r2SCAN gives AuSn8Sb in C222 (+1.5% biaxial strain in the (001) plane) a length of lattice vector a of 6.609 Å, a lattice parameter b of 12.77 Å, a length of lattice vector c of 6.631 Å, a mass density of 7.525 g/cm³, an average nearest-neighbour interatomic distance of 2.945 Å and a minimum first-shell coordination distance d$_{min}$ of Au of 2.886 Å.

LDA gives MnMoS$_3$ in P2$_1$/m, monoclinic (on the lattice of TiMoS3) a net magnetic moment μ of 0.46 μB per atom.

PBE predicts that Na$_2$Ga in I4/mcm, tetragonal has an average volume per atom of 27.8 A^3/atom.

PBE+U gives Cs$_3$K$_3$MnO$_4$ in P6$_3$mc, hexagonal an E$_f$ of -1.40 eV/atom.

PET-OMAD-S (machine-learned potential) predicts that ordered Ba0.5Sr0.5HfO3 in Imm2, orthorhombic (under 5 GPa pressure) has an average volume per atom of 13.5 A^3/atom.

HSEsol predicts that layered LiCoO2 in R-3m has a calculated E$_g$^dir of 4.196 eV.

PBEsol gives YInN$_2$ in C2/m, monoclinic a length of lattice vector a of 17.45 Å, a lattice parameter b of 3.378 Å, a length of lattice vector c of 5.800 Å, a mass density of 7.127 g/cm³, an average nearest-neighbour interatomic distance of 2.346 Å and a β (conventional cell) of 108.6 deg.

PBEsol gives Y$_6$InGaC$_2$ in Fm$\bar{3}$m, cubic a G$_{Hill}$ of 67.17 GPa, a modulus of elasticity (Hill average) of 158.9 GPa, a c$_{11}$ of 183.7 GPa, a c$_{12}$ of 33.50 GPa, a c$_{44}$ of 62.36 GPa and a ν$_{VRH}$ of 0.183.

PET-MAD-S 1.6 (machine-learned potential) gives PbZrO$_3$ in P4mm, tetragonal (-1% biaxial strain in the (001) plane) a softest optical mode frequency at q = 0 (negative if unstable) of -52.55 cm-1.

PET-OMat-S (machine-learned potential) predicts that W$_2$TeO$_9$ in Cmmm, orthorhombic (+1.5% shear strain between [100] and [001]) has an E$_{strained}$ − E$_{unstrained}$ of 0.648 meV atom⁻¹ and a stress in shear of 0.898 GPa.

PBEsol gives InAlSe3 in R32 (remark: doubtful: the gap is so narrow that the bands may be crossed or inverted) a calculated E$_g$^dir of 0.325 eV.

PET-OMat-S+D3(BJ) (machine-learned potential) gives Sb$_4$S$_3$Te$_3$ in C2/m, monoclinic (at 3 GPa) an average volume per atom of 26.4 A^3/atom.

MACE-MPA-0 (machine-learned potential) predicts that Sr$_2$PdO$_3$ in Immm, orthorhombic (-1.5% biaxial strain in the (100) plane) (remark: without LO-TO splitting) has a highest optical phonon frequency at Γ of 579 cm-1.

LDA gives hexagonal Ni2In in P63/mmc (at 6 GPa) (remark: doubtful: the average over energy may be far from the value at the Fermi level itself, and can even change the other way) an electronic DOS in a window of about ±0.2 eV centered on the Fermi energy of 0.657 states/eV per atom.

r2SCAN+rVV10 predicts that Ni$_7$AuIn$_4$ in P2/m, monoclinic (+1.5% shear strain between [100] and [010]) has an electronic DOS in a window of about ±0.4 eV centered on the Fermi energy of 0.668 states/eV per atom.

LDA predicts that MnFe$_2$Co$_4$Ni$_5$ in Pmmm, orthorhombic (+3.6% uniaxial strain along [001]) has a net magnetic moment μ of 1.28 μB per atom.